Calculated properties

When the recoil ejection of Al from the surface of pristine Al(100) after an uptake of 12.6 F atoms nm⁻² (kick along the outward normal to the Al atom, which has 6 Al-F and 2 Al-Al bonds to the surface and lies 1.16 Å below the highest atom, 1.27 nm² cell at 0 K, one trajectory after a recoil of 13.11 eV) is calculated with r²SCAN molecular dynamics, the surface-normal KE of Al (t = 5.74 fs) is 10.43 eV, the surface-normal KE of Al (t = 12.86 fs) is 5.57 eV, the surface-normal KE of Al (t = 20.32 fs) is 4.56 eV, the surface-normal KE of Al (t = 30.25 fs) is 3.70 eV, the surface-normal KE of Al (t = 40.91 fs) is 3.41 eV and the surface-normal KE of Al (t = 50.21 fs) is 3.07 eV.